ωB97M-V/SMD//B3LYP-D4 predicts that the aqueous cleavage of the Si-Ge bond of Si(GeH3)(OH)2-GeH3 (a cluster model of SiGe) by HF2⁻ (2 further explicit waters, etchant at 1 mol/L, associative path) (remark: this method missed its lab check; the change with temperature is unreliable; ωB97M-V's barriers for Ge and SiGe are far above those from measured etch rates) has a Gibbs energy barrier at 80 °C (largest rise from the reactants or any minimum reached first) of 56.7 kJ/mol and a log10 of the Eyring rate per bond in s⁻¹ (80 °C, 1 mol/L of etchant) of 4.5.

ωB97M-V/SMD//B3LYP-D4 predicts that cleavage of the Hf-N linkage between Hf(NH2)3 and NHHf(NH2)3 by H3PO4 in aqueous solution (cluster model of a nitrogen-rich Hf nitride) (3 additional explicit water molecules, 1 M etchant, pathway in which the metal first binds the incoming group) (remark: this method missed its lab check; the change with temperature is unreliable; the metal has fewer neighbors than in many solids, so may react far more easily than its film; the metal may hold too few waters; ωB97M-V's barriers on metals are below measured ones; forms with a further bridge, which can be much lower, were left out) has a Gibbs energy barrier at 80 °C (largest rise from the reactants or any minimum reached first, even off the path) of 78.1 kJ/mol, a log10 of the Eyring rate per bond in s⁻¹ (80 °C, 1 mol/L of etchant) of 1.3, a Gibbs energy barrier at 160 °C (largest rise from the reactants or any minimum reached first, even off the path) of 80.3 kJ/mol and a log10 of the Eyring rate per bond in s⁻¹ (160 °C, 1 mol/L of etchant) of 3.3.